DFT results

r2SCAN+rVV10 with HSE06 band edges predicts that Te vacancy in HgGa4Sb4Te in R3m has a number of unpaired electrons in the 0 charge state of 0.00, a number of unpaired electrons in the -1 charge state of 1 and a number of unpaired electrons in the -2 charge state of 0.00.
r2SCAN+rVV10 with HSE06 band edges predicts that La incorporated on the Ca sublattice (La_Ca) in SrCa₂Te₃ in Immm (remark: further charges may be stable) has a number of unpaired electrons in the +1 charge state of 0.00 and a number of unpaired electrons in the 0 charge state of 1.
r2SCAN with HSE06 band edges gives the F vacancy (V_F) in Ba₂Y(CO₃)₂F₃ in Pbcn (multiplicity 4, Wyckoff letter c, fractional position 0, 0.1, 0.25) (remark: further charges may be stable) a number of unpaired electrons in the +1 charge state of 0.00, a number of unpaired electrons in the 0 charge state of 1 and a number of unpaired electrons in the -1 charge state of 0.00.
r2SCAN with HSE06 band edges gives Nb incorporated on the Zr sublattice (Nb_Zr) in Zr₃O₃N₂ in Cm (site 2a: 0.67 0 0.19) a number of unpaired electrons in the +1 charge state of 0.00, a number of unpaired electrons in the 0 charge state of 1, a number of unpaired electrons in the -1 charge state of 2 and a number of unpaired electrons in the -3 charge state of 0.00.
r2SCAN with HSE06 band edges gives Ga incorporated on the Ge sublattice (Ga_Ge) in In₂GeS₄ in Pnma a number of unpaired electrons in the +1 charge state of 0.00, a number of unpaired electrons in the 0 charge state of 1 and a number of unpaired electrons in the -1 charge state of 0.00.
r2SCAN with HSE06 band edges predicts that antisite Cu on the Ta sublattice (Cu_Ta) in sulvanite-type Cu₃TaS₄ in P4̄3m has a number of unpaired electrons in the +1 charge state of 1, a number of unpaired electrons in the 0 charge state of 2, a number of unpaired electrons in the -1 charge state of 3 and a number of unpaired electrons in the -2 charge state of 2.
r2SCAN+rVV10 with HSE06 band edges predicts that Pb on Bi's site in Ba2BiInS5 in Cmc21 has a number of unpaired electrons in the +1 charge state of 0.00, a number of unpaired electrons in the 0 charge state of 1 and a number of unpaired electrons in the -1 charge state of 0.00.
r2SCAN+rVV10 with HSE06 band edges predicts that interstitial Sn (Snᵢ) in cubic antiperovskite Sr₃SnO (remark: further charges may be stable) has a number of unpaired electrons in the -1 charge state of 1 and a number of unpaired electrons in the -2 charge state of 0.00.
r2SCAN with HSE06 band edges gives interstitial Si in SrSiN2 in P21/c (remark: further charges may be stable) a number of unpaired electrons in the +4 charge state of 0.00, a number of unpaired electrons in the +2 charge state of 0.00, a number of unpaired electrons in the +1 charge state of 1 and a number of unpaired electrons in the 0 charge state of 0.00.
r2SCAN with HSE06 band edges predicts that Zr incorporated on the Sc sublattice (Zr_Sc) in BaLa₂Sc₂O₇ in P4₂/mnm (remark: further charges may be stable) has a number of unpaired electrons in the +1 charge state of 0.00 and a number of unpaired electrons in the 0 charge state of 1.
r2SCAN with HSE06 band edges predicts that the Ag vacancy (V_Ag) in AgAuF₄ in I4/mcm (remark: further charges may be stable) has a number of unpaired electrons in the 0 charge state of 1 and a number of unpaired electrons in the -1 charge state of 0.00.
r2SCAN with HSE06 band edges predicts that the Mg vacancy (V_Mg) in ordered Mg₀.₂₅Cd₀.₇₅O in P4̄3m (remark: further charges may be stable) has a number of unpaired electrons in the +3 charge state of 1, a number of unpaired electrons in the +2 charge state of 2, a number of unpaired electrons in the +1 charge state of 1 and a number of unpaired electrons in the -2 charge state of 0.00.